Simulation summary

HSE06 on r²SCAN geometries run on amorphous indium gallium zinc oxide with an atomic ratio of In:Ga:Zn = 5:1:6, O atom (bonded to 4 In; 2.72 Å from the defect) at interstitial H (charge -1; as a hydroxyl; nearest metals Zn at 2.4 Å, In at 2.6 Å, In at 2.8 Å, In at 2.9 Å and In at 3.1 Å) (remark: such values missed their lab check; a learned potential made the glass; metals trap two of the electrons, and in HSE06 such forms are almost never as stable as charge +1; includes a lasting rearrangement of the glass) finished: quadrupole coupling C_Q of ¹⁷O = 2.95 MHz
HSE06 on r²SCAN geometries run on low-density a-InGaZnO₄ (ρ = 5.24 g/cm³), O atom (bonded to 2 In, 1 Ga and 1 Zn at 1.87 to 2.43 Å), melt-quench model no. 4, without defects (remark: such values missed their lab check; a learned potential made the glass) finished: quadrupole coupling C_Q of ¹⁷O = -2.46 MHz
LAK on r²SCAN geometries run on a-Ga-Zn-O (cation ratio Ga:Zn = 1:5), O atom (bonded to 1 Ga and 2 Zn; 3.86 Å from the defect) at interstitial H (charge +1; as a hydroxyl; nearest metals Zn at 2.4 Å, Zn at 2.4 Å, Zn at 2.6 Å, Zn at 2.8 Å and Zn at 2.8 Å) (remark: such values missed their lab check; a learned potential made the glass; includes a lasting rearrangement of the glass) finished: quadrupole coupling C_Q of ¹⁷O = -2.41 MHz
DFT (r2SCAN) run on a-In-Zn-O (cation ratio In:Zn = 2:1), O atom (bonded to 2 In and 1 Zn; to 3 In and 1 Zn without the defect; 2.67 Å from the defect) at an O vacancy holding one H (charge -1; as H on metal; the missing O was bonded to 3 In; nearest metals In at 2.0 Å, In at 2.0 Å, In at 2.2 Å, In at 3.3 Å and In at 3.8 Å) (remark: such values missed their lab check; a learned potential made the glass; the structure isn't a minimum in HSE06; it may ionize in a larger cell; metals trap two of the electrons, and in HSE06 such forms are almost never as stable as charge +1; includes a lasting rearrangement of the glass) finished: quadrupole coupling C_Q of ¹⁷O = -2.91 MHz, field-gradient asymmetry η = 0.84
HSE06 on r²SCAN geometries run on amorphous indium gallium zinc oxide with an atomic ratio of In:Ga:Zn = 2:1:2, O atom (bonded to 2 Ga and 1 Zn; 3.90 Å from the defect) at an O vacancy holding one H (charge +1; as H on metal; the missing O was bonded to 2 In and 2 Zn; nearest metals In at 2.1 Å, In at 2.3 Å, Zn at 2.5 Å, Zn at 3.1 Å and In at 3.7 Å) (remark: such values missed their lab check; a learned potential made the glass) finished: quadrupole coupling C_Q of ¹⁷O = -4.91 MHz
DFT (r2SCAN) run on amorphous indium gallium zinc oxide with an atomic ratio of In:Ga:Zn = 2:2:1, O atom (bonded to 3 In and 1 Ga; 2.49 Å from the defect) at interstitial H (charge -1; as a hydroxyl; nearest metals Ga at 2.4 Å, In at 2.6 Å, In at 2.7 Å, In at 3.2 Å and In at 3.2 Å) (remark: such values missed their lab check; a learned potential made the glass; metals trap two of the electrons, and in HSE06 such forms are almost never as stable as charge +1; includes a lasting rearrangement of the glass) finished: quadrupole coupling C_Q of ¹⁷O = 1.58 MHz, field-gradient asymmetry η = 0.31
DFT (r2SCAN) run on amorphous indium gallium zinc oxide with an atomic ratio of In:Ga:Zn = 1:1:4, O atom (bonded to 1 In, 1 Ga and 2 Zn; 3.34 Å from the defect) at an O vacancy holding two H (charge 0; as two H on metals; the missing O was bonded to 1 In and 3 Zn; nearest metals Zn at 1.9 Å, Zn at 2.1 Å, Zn at 2.3 Å, In at 2.6 Å and Zn at 3.1 Å) (remark: such values missed their lab check; a learned potential made the glass) finished: quadrupole coupling C_Q of ¹⁷O = -1.99 MHz, field-gradient asymmetry η = 0.62
DFT (r2SCAN) run on a-In-Ga-O (cation ratio In:Ga = 1:5), O atom (bonded to 3 Ga; 2.60 Å from the defect) at an O vacancy holding one H (charge -1; as H on metal; the missing O was bonded to 3 Ga; nearest metals Ga at 1.9 Å, Ga at 2.0 Å, Ga at 2.6 Å, Ga at 3.2 Å and Ga at 3.4 Å) (remark: such values missed their lab check; a learned potential made the glass; metals trap two of the electrons, and in HSE06 such forms are almost never as stable as charge +1) finished: quadrupole coupling C_Q of ¹⁷O = 5.08 MHz, field-gradient asymmetry η = 0.61
LAK on r²SCAN geometries run on amorphous indium gallium zinc oxide with an atomic ratio of In:Ga:Zn = 10:1:1, O atom (bonded to 3 In; to 3 In and 1 Zn without the defect; 3.31 Å from the defect) at interstitial H (charge -1; as H on metal; nearest metals In at 1.8 Å, In at 2.0 Å, Ga at 3.2 Å, In at 3.3 Å and Zn at 3.5 Å) (remark: such values missed their lab check; a learned potential made the glass; usually not the lowest form at this charge) finished: quadrupole coupling C_Q of ¹⁷O = 1.98 MHz
HSE06 on r²SCAN geometries run on amorphous indium gallium zinc oxide with an atomic ratio of In:Ga:Zn = 3:1:2, O atom (neighbours In at 2.06 Å (which has 4 O), In at 2.07 Å (5 O), In at 2.17 Å (5 O); 2.08 Å from the defect) at an O vacancy (charge +2; the missing O was bonded to 2 In and 1 Ga; nearest metals In at 2.3 Å, In at 2.4 Å, Ga at 2.6 Å, Zn at 3.4 Å and Ga at 3.5 Å) (remark: such values missed their lab check; a learned potential made the glass) finished: quadrupole coupling C_Q of ¹⁷O = 5.94 MHz, field-gradient asymmetry η = 0.33
DFT (r2SCAN) run on a-Ga-Zn-O (cation ratio Ga:Zn = 2:1), O atom (bonded to 2 Ga and 2 Zn at 1.86 to 2.49 Å), melt-quench model no. 2, without defects (remark: such values missed their lab check; a learned potential made the glass) finished: quadrupole coupling C_Q of ¹⁷O = 5.48 MHz, field-gradient asymmetry η = 0.42
DFT (r2SCAN) run on amorphous In-Zn oxide (In:Zn = 1:1), O atom (bonded to 2 In and 2 Zn; 2.92 Å from the defect) at interstitial H (charge -1; as H on metal; nearest metals Zn at 1.7 Å, In at 1.8 Å, Zn at 2.7 Å, Zn at 2.8 Å and Zn at 2.8 Å) (remark: such values missed their lab check; a learned potential made the glass; usually not the lowest form at this charge) finished: quadrupole coupling C_Q of ¹⁷O = -1.85 MHz, field-gradient asymmetry η = 0.66
LAK on r²SCAN geometries run on amorphous indium gallium zinc oxide with an atomic ratio of In:Ga:Zn = 2:3:1, O atom (bonded to 1 In and 2 Ga at 1.84 to 2.27 Å), melt-quench model no. 1, without defects (remark: such values missed their lab check; a learned potential made the glass) finished: quadrupole coupling C_Q of ¹⁷O = 4.02 MHz
HSE06 on r²SCAN geometries run on amorphous Ga2O3, O atom (neighbours Ga at 1.82 Å (which has 4 O), Ga at 1.84 Å (4 O), Ga at 2.04 Å (4 O); 2.53 Å from the defect) at an O vacancy holding two H (charge 0; as two H on metals; the missing O was bonded to 3 Ga; nearest metals Ga at 1.8 Å, Ga at 1.8 Å, Ga at 2.5 Å, Ga at 3.1 Å and Ga at 3.5 Å) (remark: such values missed their lab check; a learned potential made the glass) finished: quadrupole coupling C_Q of ¹⁷O = 5.71 MHz, field-gradient asymmetry η = 0.73
LAK on r²SCAN geometries run on amorphous In-Ga oxide (In:Ga = 1:1), O atom (bonded to 3 Ga; 3.07 Å from the defect) at interstitial H (charge -1; as a hydroxyl; nearest metals Ga at 2.4 Å, Ga at 2.5 Å, Ga at 2.5 Å, Ga at 2.8 Å and In at 2.9 Å) (remark: such values missed their lab check; a learned potential made the glass; it may ionize in a larger cell; metals trap two of the electrons, and in HSE06 such forms are almost never as stable as charge +1; includes a lasting rearrangement of the glass) finished: quadrupole coupling C_Q of ¹⁷O = 4.22 MHz